First-principles data

Calculations on OH adsorbed on Si0.5Ge0.5(100)-(2×1), with one Cl on each dimer atom (coverage 0.82 per nm², intact) with ωB97M-V//r2SCAN+rVV10 (remark: not checked against measurements; one random arrangement of the alloy; a bond of the surface opens) yield an adsorption energy E_ads (negative = exothermic) of -3.14 eV. Calculations on cyclo-CH₂CH₂CH₂CHCH adsorbed on Mo(111) with RPBE//rev-vdW-DF2 (remark: the same calculation in rev-vdW-DF2 missed its lab check) yield an E_ads (negative if bound) of -0.47 eV and a formation energy with CH₄(g) and H₂(g) as reference states of 4.90 eV.